Y3SiN4Br (P-43m) by HSE06@PBE -> calculated widest band gap in the vicinity of the Fermi level 3.149 eV, calculated occupied-unoccupied gap 3.149 eV
AlP (Imm2), neutral P-on-Al antisite (P_Al), 32-atom simulation cell, +0.8% equibiaxial strain parallel to (110) by HSE06@PBE -> calculated widest band gap in the vicinity of the Fermi level 1.192 eV, calculated occupied-unoccupied gap 0.519 eV [experiment: undoped AlP (zincblende, F-43m): band gap = 2.45 eV (298 K, indirect)]
SnSiO₄ (P2), neutral Sn vacancy (V_Sn) (site 1 of 2), periodic cell with 36 atoms by PBEsol0 -> calculated widest band gap in the vicinity of the Fermi level 2.237 eV, calculated occupied-unoccupied gap 0.943 eV, total magnetic moment per cell 2 μ_B, maximum site-projected spin moment 0.411 μ_B
TaNbO₅ (Pm), N substituting for O (N_O) (next to 2 Ta), 1 out of 20 by HSE06@PBE (remark: doubtful) -> calculated widest band gap in the vicinity of the Fermi level 2.108 eV